Calculated properties

## amorphous InGaZnO4 (cooled at 3 K/ps), O atom (neighbours Ga at 1.82 Å (which has 4 O), Zn at 1.89 Å (3 O), In at 2.23 Å (6 O); 2.67 Å from the defect) at an O vacancy (charge 0; the missing O was bonded to 1 Ga and 2 Zn; nearest metals Zn at 1.5 Å, Ga at 1.7 Å, Zn at 1.9 Å, Zn at 3.2 Å and Zn at 3.5 Å)
DFT-r2SCAN results
remark: not checked against measurements; a learned potential made the glass; with the core hole its sign may differ
initial-state O 1s core-level binding energy shift relative to the O average in the defect-free film: -0.13 eV
initial-state O 1s core-level binding energy shift relative to the same atom in the defect-free structure: 0.32 eV